{"compound": "NaPSe3", "space_group": "P-1", "system": "neutral missing sodium atom, vs. pure elements, 30 atoms/cell", "method": "AM05", "remark": "doubtful: it includes the strain energy of another functional's geometry", "defect formation energy [eV]": 2.76}
{"compound": "Sc4C2SbTe", "space_group": "P-6m2", "system": "neutral missing tellurium atom, vs. pure elements, 32 atoms/cell", "method": "r²SCAN", "defect formation energy [eV]": 2.17}
{"compound": "K2Cd3SnP4", "space_group": "P1", "system": "neutral argon interstitial, vs. pure elements, 30 atoms/cell", "method": "r2SCAN+rVV10", "defect formation energy [eV]": 2.51}
{"compound": "Pd5InGe", "space_group": "P4/mmm", "system": "neutral palladium antisite on the indium site, vs. pure elements, 28 atoms/cell", "method": "GGA-PBEsol", "defect formation energy [eV]": 1.99}
{"compound": "La2Zn4SnGe3", "space_group": "P-4m2", "system": "neutral missing germanium atom (5-fold site), vs. pure elements, 30 atoms/cell", "method": "AM05", "remark": "doubtful: it includes the strain energy of another functional's geometry", "defect formation energy [eV]": 0.02}
{"compound": "InAl5As6", "space_group": "P1", "system": "neutral missing aluminum atom (site 3 of 3), vs. pure elements, 36 atoms/cell", "method": "AM05", "remark": "doubtful: it includes the strain energy of another functional's geometry", "defect formation energy [eV]": 3.84}
{"compound": "LaFe3B4O12", "space_group": "R32", "system": "neutral missing boron atom (site 2 of 2), vs. pure elements, 40 atoms/cell", "method": "r²SCAN", "remark": "not the ground state; doubtful", "defect formation energy [eV]": 8.32}
{"compound": "Ag2CuAlSe4", "space_group": "I-4", "system": "neutral missing silver atom (site 1 of 2), vs. pure elements, 32 atoms/cell", "method": "r2SCAN+D3(BJ)-ATM", "remark": "doubtful: it includes the strain energy of another functional's geometry", "defect formation energy [eV]": 1.35}
{"compound": "Hf2Pt9Ga", "space_group": "P4/mmm", "system": "neutral missing platinum atom (site 1 of 4), vs. pure elements, 24 atoms/cell", "method": "PET-OMat-S (machine-learned potential)", "defect formation energy [eV]": 1.37}
{"compound": "LaCo2BP", "space_group": "I4mm", "system": "neutral missing phosphorus atom, vs. pure elements, 25 atoms/cell", "method": "r2SCAN+rVV10", "defect formation energy [eV]": 3.89}
{"compound": "MgTaRuIr", "space_group": "F-43m", "system": "neutral iridium antisite on the ruthenium site, vs. pure elements, 32 atoms/cell", "method": "MACE-MPA-0 (machine-learned potential)", "defect formation energy [eV]": -0.25}
{"compound": "Sr2YS3", "space_group": "P-3m1", "system": "neutral xenon interstitial, vs. pure elements, 24 atoms/cell", "method": "HSE", "remark": "doubtful: it includes the strain energy of another functional's geometry", "defect formation energy [eV]": 7.81}